r2SCAN+rVV10 gives GeAs₄S₈ [F4̄3m] a net moment of 0.00 μB per atom. r2SCAN+D4 predicts that Bi₄SiTe₇ [P3̄m1] has a net moment of 0.00 μB per atom.